Computed values

- Ga16Co3Sm4 (P4/mmm): DFT (r2SCAN) 11 component of the elastic stiffness tensor in Voigt notation 182 GPa, 12 component of the elastic stiffness tensor in Voigt notation 62.0 GPa, 13 component of the elastic stiffness tensor in Voigt notation 44.9 GPa, 33 component of the elastic stiffness tensor in Voigt notation 182 GPa, 44 component of the elastic stiffness tensor in Voigt notation 59.5 GPa, 66 component of the elastic stiffness tensor in Voigt notation 81.8 GPa
- TlZnDy (P63/mmc): DFT (r2SCAN) 11 component of the elastic stiffness tensor in Voigt notation 151 GPa, 12 component of the elastic stiffness tensor in Voigt notation 51.8 GPa, 13 component of the elastic stiffness tensor in Voigt notation 43.3 GPa, 33 component of the elastic stiffness tensor in Voigt notation 92.8 GPa, 44 component of the elastic stiffness tensor in Voigt notation 54.7 GPa